Calculated properties

| compound | space group | system | functional | remark | result |
|---|---|---|---|---|---|
| Ru2Ni4AlGe5 | I4/mmm | - | SevenNet-0 (machine-learned potential) | doubtful: the cell and its end members may not have kept one structure | ΔE_mix vs. P4/mmm RuNi2Al3 and P4/mmm RuNi2Ge3 10.83 meV/atom |
| scheelite calcium tungstate | - | +1.5% axial strain in the [001] direction | r²SCAN | - | strain energy per atom 0.996 meV/atom; uniaxial stress (tension positive) 1.619 GPa |
| ordered Ba0.5Ca0.5O | P63/mmc | - | PBEsol | - | frequency of the lowest Γ-point optical mode (negative values denote imaginary frequencies) 68.78 cm-1; average electronic part of the relative permittivity 4.397; directionally averaged long-wavelength refractive index 2.097; refractive index difference ne − no 0.008 |
| Ru5Al3 | P-6m2 | - | HSE06 | - | D(E) averaged from about 0.2 eV below to about 0.2 eV above EF 0.459 states/eV per atom |
| In2GaAl2N5 | R3m | -1% axial strain in the [1-100] direction | DD-r²SCANH | - | computed minimum direct band gap 2.316 eV |
| NiGe (nickel germanide) | P4/nmm | - | r²SCAN | - | (ρλ)_ab 14.61 10⁻¹⁶ Ω m²; product of resistivity and electron mean free path along the c direction 11.32 10⁻¹⁶ Ω m² |
| KRbLaYTe4 | P2/m | (001) in-plane biaxial strain of -1.6% | PET-OMat-S (machine-learned potential) | - | strain energy per atom 3.167 meV/atom; average in-plane normal stress (+ tensile, − compressive) -0.823 GPa |
| HfNiCuIn | F-43m | (001) in-plane biaxial strain of -2% | optB86b-vdW | - | mean atomic volume 15.4 A^3/atom |
| K3AuI2 | I4/mmm | - | r²SCAN-L | - | electron band mass 0.67 m₀ |
| ZrTiZnIn | P4mm | - | HSE06 | without LO-TO splitting | highest optical phonon frequency at Γ 216 cm-1 |
| ordered Sc0.25Al0.75N | P3m1 | (0001) in-plane biaxial strain of -0.5% | LDA | - | strain energy per atom 0.656 meV/atom; average in-plane normal stress (+ tensile, − compressive) -1.815 GPa |
| RbGeO6I | P312 | - | PBEsol | - | heat of formation -1.23 eV atom⁻¹ |
| Nb3C2As | P63/mmc | - | r²SCAN+D3(BJ) | - | heat of formation -0.71 eV atom⁻¹ |
| ordered W0.4Mo0.6 | I4/mmm | - | PBEsol+DMFT | - | maximum PM-phase persistent d-shell moment 0.029 μ_B; largest instantaneous d-shell magnetic moment 1.731 μ_B; m*/m_band 1.058 |
| MgFePt2 | P4/mmm | - | HSE06 | - | computed band gap 0.00 eV |
| NbNi3 | Pm-3m | - | SCAN | - | D(E) averaged from about 0.2 eV below to about 0.2 eV above EF 1.432 states/eV per atom; Fermi velocity averaged over the Fermi surface 1.666 10⁵ m/s; spin polarization around the Fermi energy 62.41 %; max. atomic spin moment ms 0.358 μ_B |
| W2ZrMoS8 | P3m1 | - | rev-vdW-DF2 | doubtful: it includes the strain energy of another functional's geometry | heat of formation -1.06 eV atom⁻¹ |
| Ga2AsN | Cm | - | HSE06 | - | computed band gap 1.28 eV |
| Nb2PtAl3 | Cmmm | - | HSE06 | - | D(E) averaged from about 0.2 eV below to about 0.2 eV above EF 0.217 states/eV per atom; polycrystalline shear modulus in the Voigt-Reuss-Hill approximation 84.27 GPa; Young's modulus (Voigt–Reuss–Hill average) 216.8 GPa; ν (Hill average) 0.286; longitudinal acoustic velocity (polycrystalline average) 5.902 km/s; polycrystalline shear wave velocity 3.229 km/s |
| Ba2MgH6 | Fm-3m | - | HSE06 | - | mean atomic volume 14.6 A^3/atom |
| ordered Hf0.5Zr0.5Mn2 | F-43m | +0.5% axial strain in the [110] direction | PBEsol | - | D(E) averaged from about 0.2 eV below to about 0.2 eV above EF 1.075 states/eV per atom; spin polarization around the Fermi energy 37.02 %; max. atomic spin moment ms 0.824 μ_B; strain energy per atom 0.160 meV/atom; uniaxial stress (tension positive) 0.753 GPa |
| HfPdAgAl | F-43m | at 10 GPa | SevenNet-0 (machine-learned potential) | - | mean atomic volume 16.3 A^3/atom |
| V4Pd | Fmmm | - | HSE03 | - | D(E) averaged from about 0.4 eV below to about 0.4 eV above EF 0.942 states/eV per atom |
| TiRuNiAl | F-43m | - | SCAN | - | D(E) averaged from about 0.2 eV below to about 0.2 eV above EF 0.693 states/eV per atom; Fermi velocity averaged over the Fermi surface 3.474 10⁵ m/s |